We ran r2SCAN+D3(BJ) on rhombohedral Sb₂Se₂Te (space group R3̄m, #166) (-2% [0001] uniaxial strain) and found that its strain energy per atom is 1.197 meV/atom and its tension-positive uniaxial stress is -0.646 GPa. We ran r2SCAN on rhombohedral In₄Al₄NAs₇ (space group R3m, #160) (external pressure of 1 GPa) and found that its volume change is -1.371 %. When orthorhombic Cs₃TaSe₂Po₂ (space group Fmm2, #42) is calculated with revM06, the cell volume per atom is 46.0 Å^3/atom. When monoclinic La₃Tl₃Se₂STe₃ (space group Cm, #8) is calculated with r2SCAN, the formation energy per atom is -1.53 eV/atom. When B2 CoFe (space group Pm-3m) is calculated with PET-OMat-S (machine-learned potential) (remark: without LO-TO splitting), the highest-frequency Γ mode without LO–TO splitting is 239 cm⁻¹. We ran rMS-RPBEl on hexagonal TaNi₂ (space group P6/mmm, #191) (in the MoNi₂ lattice) and found that its net magnetic moment μ is 0.00 μB/atom. We ran HSE06 on orthorhombic La₂CdPbO₄Br₂ (space group Amm2, #38) and found that its calculated energy gap is 3.36 eV. We ran PET-OMat-S (machine-learned potential) on monoclinic AlGe₃C₃N (space group Pm, #6) and found that its formation energy per atom is 0.03 eV/atom. When Ga2AlBN4 (space group P-42m) is calculated with LDA, the electron effective mass m* is 0.30 m_e. When tetragonal WPd₃ (space group I4/mmm, #139) (external pressure of 2.5 GPa) is calculated with PET-OMat-S (machine-learned potential) (remark: without LO-TO splitting), the highest-frequency Γ mode without LO–TO splitting is 215 cm⁻¹. We ran r2SCAN+D4 on orthorhombic ordered K₀.₇₅Na₀.₂₅Cl (space group Cmmm, #65) (remark: without LO-TO splitting) and found that its highest-frequency Γ mode without LO–TO splitting is 186 cm⁻¹. When tetragonal Ir₂PdGe₃ (space group P4/mmm, #123) is calculated with PET-OMat-S (machine-learned potential), the minimum optical phonon frequency ω_min at the Γ point (imaginary modes negative) is 33.81 cm⁻¹. We ran PET-OMat-S (machine-learned potential) on tetragonal Cs₂ZnCl₄ (space group I4/mmm, #139) and found that its elastic stiffness constant C44 is 4.04 GPa, its Poisson's ratio ν_H in the Hill approximation is 0.298, its aggregate compressional wave velocity V_P is 2.580 km/s, its transverse sound velocity v_t of the polycrystalline aggregate is 1.384 km/s and its Debye temperature from elastic constants is 144.0 K. When Ni3Ge (space group P63/mmc) (-2.4% uniaxial strain along [1-100]) is calculated with r2SCAN, the density of states within about 0.2 eV of the Fermi energy is 0.688 states/eV per atom, the strain energy per atom is 5.171 meV/atom and the tension-positive uniaxial stress is -6.188 GPa. We ran MS0 on tetragonal ordered Rb₀.₇₅K₀.₂₅NaS (space group I4mm, #107) and found that its orientationally averaged effective hole mass (harmonic average) is 1.579 m_e and its energy of mixing ΔE_mix (reference states: KNaS and RbNaS, both in space group P4/nmm) is 1.803 meV/atom. We ran rVV10 on Hf2TiS3Se2Te (space group Cm) and found that its density of states within about 0.4 eV of the Fermi energy is 0.338 states/eV per atom, its G_H is 20.30 GPa, its modulus of elasticity (Hill average) is 50.69 GPa, its highest phonon frequency at q = 0 for the cell used in the calculation is 318.6 cm⁻¹, its energy of mixing ΔE_mix (reference states: Hf₃S₃Se₂Te and Ti₃S₃Se₂Te, both in space group Cm) is 24.60 meV/atom and its Poisson's ratio ν_H in the Hill approximation is 0.249. We ran LDA on rhombohedral Ag₃Sn₄ (space group R3̄m, #166) (remark: doubtful: it includes the strain energy of another functional's geometry) and found that its formation energy per atom is 0.01 eV/atom. We ran r2SCAN on Zr3CoPtNiAl3 (space group P-6) and found that its density of states within about 0.2 eV of the Fermi energy is 0.430 states/eV per atom. When tetragonal Ru₂CoAl₃ (space group P4/mmm, #123) is calculated with PET-OMat-S (machine-learned potential), the elastic stiffness constant C44 is 120.5 GPa, the Poisson's ratio ν_H in the Hill approximation is 0.272, the aggregate compressional wave velocity V_P is 6.598 km/s, the transverse sound velocity v_t of the polycrystalline aggregate is 3.692 km/s and the Debye temperature from elastic constants is 520.6 K. When rhombohedral ordered Ga₀.₆Al₀.₄P₀.₈Sb₀.₂ (space group R3m, #160) is calculated with r2SCAN+D3(BJ) (remark: doubtful: it includes the strain energy of another functional's geometry), the formation energy per atom is -0.48 eV/atom. When rhombohedral MgHf₂C (space group R3m, #160) is calculated with PBEsol, the bulk modulus B_0 is 102 GPa. We ran r2SCAN on orthorhombic Co₂N (space group Pnnm, #58) (remark: without LO-TO splitting) and found that its highest-frequency Γ mode without LO–TO splitting is 614 cm⁻¹. When triclinic ordered Ta₀.₇₅Nb₀.₂₅AsO (space group P1, #1) is calculated with r2SCAN, the formation energy per atom is -1.41 eV/atom. We ran LDA on rhombohedral CdScS₂ (space group R3̄m, #166) (in the MgScS₂ lattice) and found that its density of states within about 0.2 eV of the Fermi energy is 0.581 states/eV per atom and its mean Fermi speed is 3.053 10⁵ m/s.